DFT results

We ran r2SCAN on the (Si_{Ga} + O_{As}) complex in zinc-blende AsGa (space group F4̄3m, no. 216) (charge 0, Cs symmetry, atom: the defect's O, with 1 Si and 1 Ga as neighbours) and found that its ∠Si–O–Ga is 146 °.